Simulation summary

Within DFT (PBEsol), wurtzite AlN (No. 186) (+2% biaxial strain in the (0001) plane, other dimensions held) is found to have a mean distance to the nearest neighbour of 1.924 Å, a shortest distance from Al to its first shell of neighbours of 1.924 Å and a longest distance from Al to its first shell of neighbours of 1.925 Å. Within DFT (PBEsol), Nb2B (No. 164) (on the lattice of Nb2C) is found to have a mean distance to the nearest neighbour of 2.222 Å and a mean distance from the B site to its 6 nearest neighbours of 2.222 Å. Ga3P2Sb (P3m1) (on the lattice of Ga3P2As) was studied in DFT (PBEsol), where its mean distance to the nearest neighbour equals 2.334 Å and its mean distance from the Sb site to its 4 nearest neighbours equals 2.502 Å. Within DFT (PBEsol), ScGaN2 (No. 166) (on the lattice of ScInN2) is found to have a mean distance to the nearest neighbour of 2.272 Å and a mean distance from the Ga site to its 6 nearest neighbours of 2.262 Å. Ga-I (+5.4% shear strain between [010] and [001]) was studied in DFT (PBEsol), where its mean distance to the nearest neighbour equals 2.486 Å, its shortest distance from Ga to its first shell of neighbours equals 2.467 Å and its longest distance from Ga to its first shell of neighbours equals 2.785 Å. Within r2SCAN meta-GGA, NbZrTi2N4 (No. 123) (on the lattice of HfZrTi2N4) is found to have a mean distance to the nearest neighbour of 2.165 Å and a mean distance from the Nb site to its 6 nearest neighbours of 2.202 Å. Within DFT (PBEsol), B2 MgAu (Pm-3m) (-2.4% uniaxial strain along [001], other dimensions held) is found to have a mean distance to the nearest neighbour of 2.800 Å, a shortest distance from Mg to its first shell of neighbours of 2.800 Å and a longest distance from Mg to its first shell of neighbours of 2.800 Å. Within DFT (PBEsol), InGaN2 (No. 156) (-3% biaxial strain in the (0001) plane, other dimensions held) is found to have a mean distance to the nearest neighbour of 1.957 Å, a shortest distance from In to its first shell of neighbours of 2.066 Å and a longest distance from In to its first shell of neighbours of 2.128 Å. GaBNP (P3m1) (on the lattice of InBNP) was studied in DFT (PBEsol), where its mean distance to the nearest neighbour equals 1.845 Å and its mean distance from the Ga site to its 3 nearest neighbours equals 2.061 Å. HfC2 (P6/mmm) (on the lattice of HfB2) was studied in r2SCAN meta-GGA, where its mean distance to the nearest neighbour equals 2.043 Å and its mean distance from the C site to its 3 nearest neighbours equals 1.809 Å. Within DFT (PBEsol), Ag3Au (No. 225) (on the lattice of Li3Au) is found to have a mean distance to the nearest neighbour of 2.693 Å and a mean distance from the Ag site to its 8 nearest neighbours of 2.693 Å. SrF2 (No. 225) (on the lattice of HgF2) was studied in DFT (PBEsol), where its mean distance to the nearest neighbour equals 2.403 Å and its mean distance from the Sr site to its 8 nearest neighbours equals 2.403 Å.